Calculated properties

[rVV10] Al4Te3SeAt4 (P1): volume = 36.7 Å³ per atom
[MACE-MPA-0 (machine-learned potential)] tetragonal Hf8In (I4/mmm, no. 139): volume = 22.1 Å³ per atom